r2SCAN+rVV10 run on bare ruthenium(0001), reaction Hf(NMe2)4 → C8H23HfN4* + H* (by C-H scission; Hf(NMe2)4 = tetrakis(dimethylamido)hafnium) at a full inhibitor layer of 3-hexyne (bound by hexyne → C6H9* + ½ H2; 3.2 per nm²), 1.57 nm² supercell finished: Bader charge of the reacting Ru atom at the transition state = -0.02 e, Bader charge of the reacting C atom at the transition state = 0.54 e, Bader charge of the reacting H atom at the transition state = -0.15 e